Simulation summary

Compound	Case	Functional	Remark	Infrared intensity gained (per cell, as that of one line of the same height) [km/mol]
AlN(10-10) fully covered with Al–NH2 and N–H groups (one adsorbate per top-layer Al or N)	gain peak (mostly the umbrella of CH3 bonded to Si) in the infrared difference spectrum (after less before, reacting groups only, field normal to the surface, 20 cm-1 line width) of the step N-H* + SiMe3(NMe2) → N-SiMe3* + HNMe2, 0.9 nm² cell	r²SCAN+rVV10	not checked against measurements; the product may have lower forms	15
clean Ru(0001)	gain peak (mostly the antisymmetric N-C stretch of CH3 bonded to N) in the infrared difference spectrum (after less before, reacting groups only, field normal to the surface, 20 cm-1 line width) of the step Hf(NMe2)4 → Hf(NMe2)3* + NMe2*, 1.0 nm² cell	r²SCAN+rVV10	not checked against measurements; the product may have lower forms	3.8
amorphous SiO2 slab bearing 4.1 OH per square nanometer of surface	gain peak (mostly the antisymmetric Si-O stretch of O bonded to two Si) in the infrared difference spectrum (after less before, reacting groups only, field normal to the surface, 20 cm-1 line width) of the step O-H* + Si(nPr)(OMe)3 → O-Si(nPr)(OMe)2* + MeOH, 1.5 nm² cell	r²SCAN+rVV10	not checked against measurements; one small patch, and a learned potential made the glass; the product may have lower forms	160
Ge(100)-(2×1), with one OH and one H on each dimer, and every OH on the same side of the row	gain peak (mostly the O-H stretch of hydrogen-bonded OH bonded to Ge) in the infrared difference spectrum (after less before, reacting groups only, field normal to the surface, 20 cm-1 line width) of the step O-H* + Hf(NEtMe)4 → O-Hf(NEtMe)3* + HNEtMe, 1.3 nm² cell	r²SCAN+rVV10	not checked against measurements; this method's intensities are noisy on Si and Ge, and weak ones by twofold or more; the product may have lower forms	320
hydroxylated monoclinic HfO2(-111), with 2.3 terminal OH and 2.3 bridging OH per nm²	gain peak (mostly the antisymmetric deformation of CH3 bonded to Si; the lower in wavenumber of 2 such) in the infrared difference spectrum (after less before, reacting groups only, field normal to the surface, 20 cm-1 line width) of the step O-H* + SiMe3Cl → O-SiMe3* + HCl, 1.3 nm² cell	r²SCAN+rVV10	not checked against measurements; the product may have lower forms	3.1
silicon (100)-(2×1) surface with one NH2 group and one hydrogen atom per dimer and the groups lined up on one side of the row	gain peak (mostly the antisymmetric deformation of CH3 bonded to Si) in the infrared difference spectrum (after less before, reacting groups only, field normal to the surface, 20 cm-1 line width) of the step N-H* + SiMe3(NMe2) → N-SiMe3* + HNMe2, 1.2 nm² cell	r²SCAN+rVV10	not checked against measurements; this method's intensities are noisy on Si and Ge, and weak ones by twofold or more; the product may have lower forms	9.4
β-Si3N4(0001) with 6.0 NH2 and 6.0 NH per nm²	gain peak (mostly the scissor of NH2 bonded to Si) in the infrared difference spectrum (after less before, reacting groups only, field normal to the surface, 20 cm-1 line width) of the step N-H* + SiMe3Cl → N-SiMe2Cl* + CH4, 1.5 nm² cell	r²SCAN+rVV10	not checked against measurements; the product may have lower forms	5.9
hydroxylated (-111) face of monoclinic-phase ZrO2 with bridge-bonded OH at an areal density of 4.5 nm⁻²	gain peak (mostly the O-H stretch of OH bonded to two Zr) in the infrared difference spectrum (after less before, reacting groups only, field normal to the surface, 20 cm-1 line width) of the step O-H* + MoO2Cl2 → O-MoO2Cl* + HCl, 1.3 nm² cell	r²SCAN+rVV10	not checked against measurements; the product may have lower forms	19